cubic AgCo$_7$ (Fm-3m)
functional: PBEsol
D(E) averaged from about 0.2 eV below to about 0.2 eV above E$_F$: 1.218 states/eV per atom
DOS spin polarization near E$_F$: -76.35 %
Hill shear modulus: 97.95 GPa
VRH Young's modulus: 255.7 GPa
stiffness matrix element C11: 290.5 GPa
stiffness matrix element C12: 183.4 GPa

monoclinic NiZr$_2$Si (P2$_1$/m)
functional: HSE06
D(E) averaged from about 0.2 eV below to about 0.2 eV above E$_F$: 0.637 states/eV per atom

trigonal TiW$_2$Nb$_2$C$_5$ (P3m1)
functional: rSCAN
D(E) averaged from about 0.2 eV below to about 0.2 eV above E$_F$: 0.455 states/eV per atom

InAl (P21/m), on the lattice of InSn
functional: HSE06
D(E) averaged from about 0.2 eV below to about 0.2 eV above E$_F$: 0.404 states/eV per atom
⟨v$_F$⟩: 12.44 10⁵ m/s

tetragonal LiNiRhTa (I-4m2)
functional: HSE06
D(E) averaged from about 0.2 eV below to about 0.2 eV above E$_F$: 0.325 states/eV per atom
⟨v$_F$⟩: 5.916 10⁵ m/s

rhombohedral In$_4$BNP$_4$ (R3m), in the unit cell of Ga$_4$BNP$_4$
functional: r2SCAN
D(E) averaged from about 0.2 eV below to about 0.2 eV above E$_F$: 0.031 states/eV per atom

Al2BiSbTe4 (P2/m)
functional: MS2
D(E) averaged from about 0.2 eV below to about 0.2 eV above E$_F$: 0.467 states/eV per atom

tetragonal Ag$_3$ScY$_2$ (P4/mmm), in the unit cell of Y$_2$ScCu$_3$
functional: PBEsol
D(E) averaged from about 0.2 eV below to about 0.2 eV above E$_F$: 0.723 states/eV per atom
Drude ħω_p (rms average over x, y and z): 5.147 eV
Drude ħω_p (ab-plane component): 5.459 eV
intraband plasma frequency ω$_p$ (E ∥ c): 4.458 eV
⟨ρλ⟩ (orientational average): 10.04 10⁻¹⁶ Ω m²
bulk resistivity × MFP, basal plane: 9.060 10⁻¹⁶ Ω m²

InYAuAg (F-43m)
functional: HSE06
D(E) averaged from about 0.2 eV below to about 0.2 eV above E$_F$: 0.280 states/eV per atom

tetragonal CoScSi (P4/nmm)
functional: MS0
D(E) averaged from about 0.2 eV below to about 0.2 eV above E$_F$: 0.451 states/eV per atom

orthorhombic VTaN$_2$ (Pmma)
functional: mBEEF
D(E) averaged from about 0.2 eV below to about 0.2 eV above E$_F$: 0.335 states/eV per atom

hexagonal niobium(II) sulfide (P-6m2), biaxial ε$_∥$ = +2%, (10-10) plane
functional: LDA
D(E) averaged from about 0.2 eV below to about 0.2 eV above E$_F$: 0.611 states/eV per atom
⟨v$_F$⟩: 5.803 10⁵ m/s
strain energy per atom: 13.75 meV/atom
average in-plane stress (tensile positive): 7.352 GPa

tetragonal AuY$_2$O$_2$ (I4/mmm)
functional: PBEsol
D(E) averaged from about 0.2 eV below to about 0.2 eV above E$_F$: 0.188 states/eV per atom
Hill shear modulus: 36.61 GPa
VRH Young's modulus: 97.18 GPa
stiffness matrix element C11: 169.0 GPa
stiffness matrix element C12: 78.12 GPa
stiffness matrix element C13: 52.82 GPa

2H-niobium disulphide, uniaxially strained by +1% along [11-20]
functional: revTPSS
D(E) averaged from about 0.2 eV below to about 0.2 eV above E$_F$: 0.909 states/eV per atom

hexagonal Pd$_5$Pt (P-6m2)
functional: LDA
D(E) averaged from about 0.2 eV below to about 0.2 eV above E$_F$: 2.215 states/eV per atom

Nb2IrPd (P4/mmm)
functional: r2SCAN
D(E) averaged from about 0.2 eV below to about 0.2 eV above E$_F$: 0.744 states/eV per atom
⟨v$_F$⟩: 5.179 10⁵ m/s
Drude ħω_p (rms average over x, y and z): 6.522 eV
Drude ħω_p (ab-plane component): 6.984 eV
intraband plasma frequency ω$_p$ (E ∥ c): 5.483 eV
⟨ρλ⟩ (orientational average): 6.973 10⁻¹⁶ Ω m²

rhombohedral SnCd$_4$Te$_5$ (R-3m)
functional: SOGGA
D(E) averaged from about 0.2 eV below to about 0.2 eV above E$_F$: 0.220 states/eV per atom

tetragonal Ni$_2$PtCoFe$_2$ (P4mm), biaxial ε$_∥$ = -2.4%, (110) plane
functional: optB88-vdW
D(E) averaged from about 0.2 eV below to about 0.2 eV above E$_F$: 1.104 states/eV per atom
DOS spin polarization near E$_F$: -60.59 %
largest single-site spin moment (m$_{max}$): 2.680 Bohr magnetons

Y2Ir2Cu (Immm), -4.5% uniaxial strain along [010], other dimensions held
functional: HSE06
D(E) averaged from about 0.2 eV below to about 0.2 eV above E$_F$: 0.461 states/eV per atom
strain energy per atom: 27.43 meV/atom
uniaxial stress σ (positive in tension): -10.49 GPa

rhombohedral Fe$_5$V$_3$ (R32), in the unit cell of Mn$_3$Fe$_5$
functional: PBEsol
D(E) averaged from about 0.2 eV below to about 0.2 eV above E$_F$: 1.136 states/eV per atom

monoclinic AlAgCsF$_6$ (C2), in the unit cell of RbAgAlF$_6$
functional: PBEsol
D(E) averaged from about 0.2 eV below to about 0.2 eV above E$_F$: 0.670 states/eV per atom

hexagonal AlPt$_3$ (P-6m2)
functional: WC
D(E) averaged from about 0.2 eV below to about 0.2 eV above E$_F$: 0.493 states/eV per atom

orthorhombic Pd$_2$Ba$_2$SiGe$_5$ (Amm2), +2.4% shear deformation between [010] and [100]
functional: HSE06
D(E) averaged from about 0.2 eV below to about 0.2 eV above E$_F$: 0.307 states/eV per atom
strain energy per atom: 0.684 meV/atom
stress in shear: 0.538 GPa

Mg3Sc2 (R-3m)
functional: PBEsol
D(E) averaged from about 0.2 eV below to about 0.2 eV above E$_F$: 1.082 states/eV per atom
Hill shear modulus: 16.86 GPa
VRH Young's modulus: 44.70 GPa
stiffness matrix element C11: 77.76 GPa
stiffness matrix element C12: 33.08 GPa
stiffness matrix element C13: 14.53 GPa